cubic CsTcF6 (#225)
functional: r²SCAN
remark: doubtful
average of the 6 shortest interatomic distances from the Cs site: 3.006 Å